- Gd3BiO4Br4 (Amm2): r²SCAN+rVV10 effective hole mass parallel to b 1.6 m₀, effective mass of holes in the a direction 2.9 m₀, hole effective mass along the c axis 14 m₀
- Mg3ReH7 (P63/mmc): DFT-r2SCAN in-plane (ab) hole effective mass 3.0 m₀, hole effective mass along the c axis 4.4 m₀
- Ba2In5As5 (Pnma): r²SCAN+rVV10 effective mass of holes in the a direction 0.29 m₀, effective hole mass parallel to b 0.99 m₀, hole effective mass along the c axis 20 m₀
- C15H10Cl2O2 (P-1): r²SCAN+rVV10 hole effective mass at 12° from [101] 1.6 m₀, hole effective mass at 10° from [110] 5.1 m₀, hole effective mass at 22° from [1−10] 45 m₀
- Na3Fe(NH3)(CN)5·7H2O (P-1): r²SCAN+rVV10 m* of holes at 14° from the a-axis 45 m₀
- NaLaTeS (R-3m): r²SCAN+rVV10 in-plane (ab) hole effective mass 1.6 m₀, hole effective mass along the c axis 5.0 m₀
- C12H8O10P2W2 (P-1): r²SCAN+rVV10 hole effective mass at 6° from [1−1−1] 1.4 m₀, hole effective mass at 20° from [11−1] 9.8 m₀
- Mn2O(PO4) (P-1): r²SCAN+U effective mass of holes in the a direction 3.4 m₀
- CsYbP2O7 (P21/c): DFT-r2SCAN effective hole mass parallel to b 25 m₀, hole effective mass at 8° from [101] 36 m₀
- Na2PbBr4 (Cmmm): r²SCAN+rVV10 effective hole mass parallel to b 1.3 m₀, effective mass of holes in the a direction 1.7 m₀, hole effective mass along the c axis 2.4 m₀
- Rb2PuI2Br4 (C2/m): r²SCAN+rVV10 hole effective mass at 21° from the normal to the ab plane 1.1 m₀, effective hole mass parallel to b 4.6 m₀
- LaNiB3O7 (Cmme): r²SCAN+U effective mass of holes in the a direction 8.3 m₀, hole effective mass along the c axis 11 m₀
- KGeNbO5 (C2/c): DFT-r2SCAN m_h at 14° to the (100) plane normal 2.8 m₀, hole eff. mass (14° from c) 3.6 m₀, effective hole mass parallel to b 9.2 m₀
- Rb2CaUS4 (P2/m): r²SCAN+rVV10 effective hole mass parallel to b 0.70 m₀, hole effective mass at 13° from [101] 27 m₀
- ordered Hg0.5Cd0.5Se (Cm): r²SCAN+rVV10 effective hole mass parallel to b 0.80 m₀, hole eff. mass (5° from c) 0.93 m₀, m_h at 5° to the (100) plane normal 1.3 m₀
- LiCaAlN2 (P21/c): DFT-r2SCAN effective hole mass parallel to b 1.1 m₀, hole effective mass at 6° from [10−1] 1.3 m₀, hole effective mass at 6° from [101] 2.9 m₀
- C4H2O3 (P212121): r²SCAN+rVV10 hole effective mass along the c axis 1.9 m₀, effective mass of holes in the a direction 10 m₀, effective hole mass parallel to b 15 m₀
- MgCo4O8 (C2/m): r²SCAN+U effective mass of holes in the a direction 2.6 m₀, out-of-plane hole effective mass (⊥ ab) 4.4 m₀, effective hole mass parallel to b 6.8 m₀
- PbB2S4 (Cccm): DFT-r2SCAN effective mass of holes in the a direction 0.42 m₀, hole effective mass along the c axis 0.49 m₀, effective hole mass parallel to b 2.7 m₀
- K3Tm2BiTe6 (C2/m): r²SCAN+rVV10 effective mass of holes in the a direction 1.3 m₀, effective hole mass parallel to b 1.3 m₀, out-of-plane hole effective mass (⊥ ab) 4.6 m₀
- Sn2SiS4 (P21/m): r²SCAN+rVV10 hole effective mass at 15° from the normal to the ab plane 0.46 m₀, m* of holes at 15° from the a-axis 0.51 m₀, effective hole mass parallel to b 1.1 m₀
- NaLiZnF4 (Cmcm): DFT-r2SCAN effective mass of holes in the a direction 4.9 m₀, effective hole mass parallel to b 26 m₀, hole effective mass along the c axis 31 m₀
- KCaSiO3(OH) (P21): DFT-r2SCAN hole effective mass along [101] 1.2 m₀, hole effective mass along [10−1] 2.9 m₀
- BaHfSe3 (C2/c): r²SCAN+rVV10 effective hole mass parallel to b 0.33 m₀, m* of holes at 11° from the a-axis 0.63 m₀, hole effective mass at 11° from the normal to the ab plane 1.6 m₀
- GaUBr6 (C2/m): r²SCAN+rVV10 hole effective mass along [101] 0.67 m₀, hole effective mass along [10−1] 2.2 m₀, effective hole mass parallel to b 15 m₀
- trilithium niobate (P2/c): DFT-r2SCAN m_h at 3° to the (100) plane normal 1.4 m₀, hole eff. mass (3° from c) 3.5 m₀, effective hole mass parallel to b 14 m₀
- LaYO2Se (P21/m): DFT-r2SCAN effective hole mass parallel to b 0.36 m₀, hole effective mass at 2° from [101] 2.0 m₀, hole effective mass at 7° from [10−1] 3.8 m₀
- Ba2PN3 (Cmcm): DFT-r2SCAN hole effective mass along the c axis 0.73 m₀, effective hole mass parallel to b 1.2 m₀, effective mass of holes in the a direction 12 m₀
- K2AgAsCl6 (R-3): r²SCAN+rVV10 in-plane (ab) hole effective mass 0.49 m₀, hole effective mass along the c axis 0.50 m₀
- La3ScS6 (P21/m): r²SCAN+rVV10 hole effective mass at 7° from [10−1] 0.41 m₀, effective hole mass parallel to b 1.3 m₀, hole effective mass at 11° from [101] 2.7 m₀
- KLiPbO3 (P21/m): DFT-r2SCAN effective hole mass parallel to b 3.7 m₀, m_h at 7° to the (100) plane normal 7.7 m₀, hole eff. mass (7° from c) 30 m₀
- Ca5BC4Cl3 (Cmcm): DFT-r2SCAN effective mass of holes in the a direction 0.82 m₀